Calculated properties

According to r²SCAN, monoclinic (P21/c) ZrO2 with Ga on 9.38% of the cation sites and V on 9.38% of the cation sites (stress-free, one quasi-random Zr26Ga3V3O64 cell) (remark: not checked against measurements) has a min(a_pc, b_pc, c_pc) of 5.106 angstrom, an intermediate pseudocubic lattice constant of 5.113 angstrom and a longest pseudocubic lattice parameter of 5.382 angstrom.
According to HSE06, monoclinic ZrO2 (P21/c) alloyed with Mg and Ta at 6.25% and 12.5% of the metal sites, respectively (fully relaxed Zr26Ta4Mg2O64 supercell, one special quasi-random structure) (remark: not checked against measurements) has a min(a_pc, b_pc, c_pc) of 5.118 angstrom, an intermediate pseudocubic lattice constant of 5.168 angstrom and a longest pseudocubic lattice parameter of 5.300 angstrom.
At the HSE06 level, tetragonal P42/nmc ZrO2 with Y and V substituting 6.25% and 6.25% of the cations, respectively (fully relaxed Zr28Y2V2O64 supercell, one special quasi-random structure) (remark: not checked against measurements; the tetragonal cell is distorted, and is tetragonal only on average) shows a min(a_pc, b_pc, c_pc) of 5.086 angstrom, an intermediate pseudocubic lattice constant of 5.115 angstrom and a longest pseudocubic lattice parameter of 5.205 angstrom.
At the r²SCAN level, erbium-doped Hf0.5Zr0.5O2, antipolar orthorhombic phase (Pbca), 6.25% of cation sites doped, 1.56% of oxygen sites vacant as compensation (polar-phase (111) in-plane lattice, ε_∥ = +2%, this phase in its lowest-energy epitaxial orientation, single quasirandom Hf15Zr15Er2O63 supercell) (remark: not checked against measurements) shows a min(a_pc, b_pc, c_pc) of 5.092 angstrom, an intermediate pseudocubic lattice constant of 5.147 angstrom and a longest pseudocubic lattice parameter of 5.299 angstrom.
According to r2SCAN+rVV10, tetragonal (P42/nmc) Hf0.25Zr0.75O2 with Y on 6.25% of the cation sites and compensating vacancies on 1.56% of the O sites (stress-free, one quasi-random Zr23Hf7Y2O63 cell) has a min(a_pc, b_pc, c_pc) of 5.089 angstrom, an intermediate pseudocubic lattice constant of 5.096 angstrom and a longest pseudocubic lattice parameter of 5.176 angstrom.
According to r²SCAN, gallium-doped ZrO2, antipolar orthorhombic phase (Pbca), 12.5% of cation sites doped, 3.12% of oxygen sites vacant as compensation (polar-phase (111) in-plane lattice, ε_∥ = -2%, this phase in its lowest-energy epitaxial orientation, single quasirandom Zr28Ga4O62 supercell) (remark: not checked against measurements) has a min(a_pc, b_pc, c_pc) of 5.009 angstrom, an intermediate pseudocubic lattice constant of 5.055 angstrom and a longest pseudocubic lattice parameter of 5.217 angstrom.
According to r2SCAN+rVV10, Ce-doped antipolar orthorhombic Pbca Hf0.5Zr0.5O2 with 12.5% of the cation sites occupied by Ce (polar-phase (111) in-plane lattice, ε_∥ = 0%, this phase in its lowest-energy epitaxial orientation, single quasirandom Hf14Zr14Ce4O64 supercell) (remark: not checked against measurements) has a min(a_pc, b_pc, c_pc) of 5.085 angstrom, an intermediate pseudocubic lattice constant of 5.125 angstrom and a longest pseudocubic lattice parameter of 5.278 angstrom.
At the r²SCAN level, ZrO2:Ti (Pca2₁, Ti on 12.5% of cation sites) (polar-phase (111) in-plane lattice, ε_∥ = 0%, this phase in its lowest-energy epitaxial orientation, single quasirandom Zr28Ti4O64 supercell) (remark: not checked against measurements) shows a min(a_pc, b_pc, c_pc) of 5.018 angstrom, an intermediate pseudocubic lattice constant of 5.070 angstrom and a longest pseudocubic lattice parameter of 5.303 angstrom.
According to r²SCAN, antipolar orthorhombic Hf0.5Zr0.5O2 (space group Pbca) in which lanthanum substitutes for 3.12% of the cations and fluorine for 1.56% of the anions (fully relaxed Zr16Hf15LaO63F supercell, one special quasi-random structure) (remark: not checked against measurements) has a min(a_pc, b_pc, c_pc) of 5.052 angstrom, an intermediate pseudocubic lattice constant of 5.105 angstrom and a longest pseudocubic lattice parameter of 5.263 angstrom.
According to r2SCAN+rVV10, magnesium-doped HfO2, antipolar orthorhombic phase (Pbca), 6.25% of cation sites doped, 3.12% of oxygen sites vacant as compensation (polar-phase (111) in-plane lattice, ε_∥ = +2%, this phase in its lowest-energy epitaxial orientation, single quasirandom Hf30Mg2O62 supercell) (remark: not checked against measurements) has a min(a_pc, b_pc, c_pc) of 5.067 angstrom, an intermediate pseudocubic lattice constant of 5.085 angstrom and a longest pseudocubic lattice parameter of 5.248 angstrom.
According to r²SCAN, tetragonal (P42/nmc) Hf0.5Zr0.5O2 with K on 6.25% of the cation sites and compensating vacancies on 4.69% of the O sites (stress-free, one quasi-random Hf15Zr15K2O61 cell) (remark: not checked against measurements; the tetragonal cell is distorted, and is tetragonal only on average) has a min(a_pc, b_pc, c_pc) of 5.126 angstrom, an intermediate pseudocubic lattice constant of 5.130 angstrom and a longest pseudocubic lattice parameter of 5.173 angstrom.
At the r²SCAN level, monoclinic (P21/c) Hf0.5Zr0.5O2 with Sr on 6.25% of the cation sites and W on 6.25% of the cation sites (stress-free, one quasi-random Hf14Zr14Sr2W2O64 cell) (remark: not checked against measurements) shows a min(a_pc, b_pc, c_pc) of 5.164 angstrom, an intermediate pseudocubic lattice constant of 5.219 angstrom and a longest pseudocubic lattice parameter of 5.342 angstrom.
At the PBEsol level, tetragonal (P42/nmc) HfO2 with La on 9.38% of the cation sites and V on 9.38% of the cation sites (stress-free, one quasi-random Hf26La3V3O64 cell) (remark: not checked against measurements; the tetragonal cell is distorted, and is tetragonal only on average) shows a min(a_pc, b_pc, c_pc) of 5.103 angstrom, an intermediate pseudocubic lattice constant of 5.131 angstrom and a longest pseudocubic lattice parameter of 5.199 angstrom.
According to r²SCAN, polar orthorhombic (Pca21) Hf0.5Zr0.5O2 with La on 6.25% of the cation sites and Ta on 6.25% of the cation sites (clamped to the polar phase's (001) plane at +2% biaxial strain, in its own lowest orientation, one quasi-random Hf14Zr14La2Ta2O64 cell) (remark: not checked against measurements) has a min(a_pc, b_pc, c_pc) of 5.038 angstrom, an intermediate pseudocubic lattice constant of 5.191 angstrom and a longest pseudocubic lattice parameter of 5.397 angstrom.
According to PBEsol, ZrO2:Ce (Pca2₁, Ce on 12.5% of cation sites) (polar-phase (111) in-plane lattice, ε_∥ = -2%, this phase in its lowest-energy epitaxial orientation, single quasirandom Zr28Ce4O64 supercell) (remark: not checked against measurements) has a min(a_pc, b_pc, c_pc) of 5.081 angstrom, an intermediate pseudocubic lattice constant of 5.106 angstrom and a longest pseudocubic lattice parameter of 5.238 angstrom.
According to r2SCAN+rVV10, antipolar orthorhombic (Pbca) HfO2 with Se on 1.56% of the anion sites (unstrained Hf32O63Se supercell) (remark: not checked against measurements) has a min(a_pc, b_pc, c_pc) of 5.016 angstrom, an intermediate pseudocubic lattice constant of 5.061 angstrom and a longest pseudocubic lattice parameter of 5.243 angstrom.